According to PBEsol, an Au dopant on an Ir site (Au_Ir) in ScIr2In (No. 123) (1 in 16) has a substitution energy of 0.35 eV.